Computed values

At the DFT (LDA) level, a (110)-oriented chalcopyrite zinc germanium phosphide surface [I-42d, #122] (5.8 Å slab) shows a VBM depth below vacuum of 5.42 eV. According to DFT (r2SCAN), H4N2SeZn [P2_1, #4] has a theoretical largest energy gap near the Fermi level of 2.983 eV and a theoretical electronic gap between occupied and empty levels of 2.983 eV. According to PET-OMat-S (machine-learned potential), GaInPt [F-43m, #216] has a B_0 of 85 GPa. At the DFT-PBE level, Al2GaN3 [Cm, #8] shows an a-axis length of 11.58 Å, a lattice parameter b of 3.157 Å and a c-axis lattice parameter of 7.477 Å. According to DFT-PBEsol, the (11-20) surface of MgBi [P-6m2] (7.3 Å film) has a ⟨d_NN⟩ of 3.045 Å, a slab thickness between the outermost nuclei of 5.849 Å and a closest atom–atom distance of 3.010 Å. According to PBE+D3(BJ), Cd replacing In (Cd_In) in Al2InP3 [I-4m2, #119] (substitution level 1/5) (remark: doubtful) has a total spin magnetic moment of the cell of 0.034 μ_B and a highest spin magnetic moment among all atomic sites of 0.002 μ_B. At the DFT-PBE level, a (11-20)-oriented ordered In0.4Ga0.2Al0.4Sb surface [R3m, #160] (9.0 Å slab) shows a ⟨d_NN⟩ of 2.736 Å, a slab thickness between the outermost nuclei of 7.818 Å and a closest atom–atom distance of 2.673 Å. At the MACE-MPA-0+D3(BJ) (machine-learned potential) level, an atomically thin sheet of BiSbSeTe2 [Pm, #6] (1 monolayer) shows a cleaving energy of 0.43 J/m². According to optB88-vdW, epsilon-Ti2N [P42/mnm] has a DOS near E_F (about ±0.4 eV) of 0.537 states/eV per atom. According to DFT (r2SCAN), Ti replacing Sc (Ti_Sc) (site 1 of 2) in ordered Sc0.75Al0.25N [C2/m, #12] (doped with 16.7% titanium) has an a-axis length of 10.22 Å, a lattice parameter b of 3.079 Å, a c-axis lattice parameter of 5.359 Å, an average distance from the dopant site to its 6 nearest neighbors of 2.137 Å and a relative change in volume per atom of -2.953 %. According to vdW-DF-C09, the (010) surface of TaNbO5 [Cm] (5.8 Å film) (remark: doubtful: it includes the strain energy of another functional's geometry) has a surface energy γ of 0.95 J/m². At the DFT-PBE level, a (001) film of SrS (about 12 Å thick) shows an electron affinity χ of 2.01 eV. At the DFT-PBE level, AlLaSe3 [R3c, #161] shows a cell volume per atom of 32.2 Å^3/atom. At the hybrid DFT (HSE06) level, TiO2 (titanium dioxide) [P3_221, #154] shows a theoretical energy band gap of 4.88 eV. In experiments on TiO2 (phase not stated), the band gap is 3.21 eV (approximate). At the hybrid DFT (HSE06) level, a (11-20)-oriented BaBrCuO2Sr surface [R3m, #160] (6.1 Å slab) shows a VBM depth below vacuum of 4.04 eV. At the DFT-PBEsol level, BaMn2P2 [I4/mmm, #139] shows an a-axis length of 3.750 Å and a c-axis lattice parameter of 12.61 Å.